Calculations on Co on Hf's site in monoclinic HfO2 (space group P21/c) (net spin 2 μB at charge +1 and 3 μB at charge 0, in a metastable form at charge 0) with DD-r2SCAN + one-dimensional multiphonon theory with HSE06 coupling (remark: the same atoms are lower as another defect; the spin is unsure; a lower electronic state was found; the host also self-traps holes; such values missed their lab check badly, and real capture can be far faster) yield a direct multiphonon capture cross-section at 300 K (hole capture at charge 0) of 1.6e-15 cm².
Calculations on Ta on the Si site in β-Si₃N₄ (space group P6₃/m) (spin magnetic moments of 0 and 1 μB in charge states +1 and 0, respectively) with HISS + one-dimensional multiphonon theory with HSE06 coupling (remark: from an extrapolated curve; other routes probably dominate; such values missed their lab check badly, and real capture can be far faster) yield a direct multiphonon capture cross-section at 300 K (electron capture at charge +1) of 1.5e-24 cm².
With HISS + one-dimensional multiphonon theory with HSE06 coupling, we obtain for As on the Ga site in hexagonal GaN (spin magnetic moments of 1 and 0 μB in charge states +1 and 0, respectively) (remark: one charge is never the lowest (negative U); from an extrapolated curve; such values missed their lab check badly, and real capture can be far faster) a direct multiphonon capture cross-section at 300 K (hole capture at charge 0) of 2.9e-21 cm².
Calculations on Co on the Si site in 4H-SiC (space group P6₃mc) (h configuration on the Si sublattice, M(q = +1) = 0 μ_B, M(q = 0) = 1 μ_B) with DD-r2SCAN + one-dimensional multiphonon theory with HSE06 coupling (remark: a lower electronic state was found; other routes probably dominate; such values missed their lab check badly, and real capture can be far faster) yield a direct multiphonon capture cross-section at 300 K (hole capture at charge 0) of 1.1e-19 cm².
With r2SCAN + one-dimensional multiphonon theory with HSE06 coupling, we obtain for a complex of a Ga antisite on the Zn site and a vacancy on the O sublattice in InGaZnO₄ (space group P2/m) (ordered-cation cell, O site, neighbours 3 In + 1 Zn, d_avg = 2.12 Å, M = 1 μB (q = +2), M = 0 μB (q = +1), metastable at q = +1) (remark: one charge is never the lowest (negative U); the pair isn't bound at some charges; one vibration describes it poorly; from an extrapolated curve; near or past the s-wave limit, so it only shows fast capture; such values missed their lab check badly, and real capture can be far faster) a direct multiphonon capture cross-section at 300 K (electron capture at charge +2) of 9.1e-12 cm².
With r2SCAN + one-dimensional multiphonon theory with HSE06 coupling, we obtain for C on the O site in α-quartz SiO₂ (spin magnetic moments of 1 and 0 μB in charge states -1 and -2, respectively) (remark: one vibration describes it poorly; other routes probably dominate; the repulsion is overstated; such values missed their lab check badly, and real capture can be far faster) a direct multiphonon capture cross-section at 300 K (electron capture at charge -1) of 2.4e-24 cm².